Computed values

| Compound | System | Theory | Remark | Result |
|---|---|---|---|---|
| monoclinic HfO₂ | Lu incorporated on the Hf sublattice adjacent to Sn incorporated on the Hf sublattice, lowest formation energy configuration for each q | HSE06 hybrid DFT | not checked against measurements | relaxation volume in charge state +1 with the Fermi level at the valence band maximum 8.4 Å³; relaxation volume of the defect with charge +1, electron chemical potential at the CBM 8.5 Å³ |
| 4H-SiC | Cl incorporated on the C sublattice adjacent to P incorporated on the C sublattice, lowest formation energy configuration for each q | DD-r2SCAN | not checked against measurements | relaxation volume in charge state -1 with the Fermi level at the valence band maximum 27.1 Å³; relaxation volume of the defect with charge -1, electron chemical potential at the CBM 26.6 Å³; slope of defect formation energy vs. (001) biaxial tensile strain, charge state -1, Fermi level at VBM -693 meV/%; minimum ∂E_form/∂ε over orientations, uniaxial tension along [100] with lateral relaxation, charge state -1, Fermi level at E_v -293 meV/%; strain coefficient of the formation energy (tension positive) for uniaxial loading along [100] with free lateral relaxation, most positive over orientations, charge -1, Fermi level at E_V -244 meV/% |
| AlN (aluminum nitride) | Ca incorporated on the Al sublattice adjacent to Zr incorporated on the Al sublattice, lowest formation energy configuration for each q | DD-r2SCAN | not checked against measurements | relaxation volume in charge state -1 with the Fermi level at the valence band maximum 22.1 Å³; relaxation volume of the defect with charge -1, electron chemical potential at the CBM 15.1 Å³; slope of defect formation energy vs. (001) biaxial tensile strain, charge state -1, Fermi level at VBM -726 meV/%; minimum ∂E_form/∂ε over orientations, uniaxial tension along [100] with lateral relaxation, charge state -1, Fermi level at E_v -279 meV/%; strain coefficient of the formation energy (tension positive) for uniaxial loading along [100] with free lateral relaxation, most positive over orientations, charge -1, Fermi level at E_V -248 meV/% |